{"formula": "amorphous InGaZnO₄", "case": "Ga atom (bonded to 4 O; 3.11 Å from the defect) at interstitial H (charge -1; as H on metal; nearest metals Ga at 1.6 Å, Zn at 1.8 Å, Zn at 2.9 Å, Ga at 3.1 Å and Zn at 3.5 Å)", "xc": "r2SCAN meta-GGA", "remark": "such values missed their lab check; a learned potential made the glass; usually not the lowest form at this charge; includes a lasting rearrangement of the glass", "⁷¹Ga quadrupolar coupling constant C_Q [MHz]": 26.9, "quadrupolar asymmetry parameter ηQ": 0.29}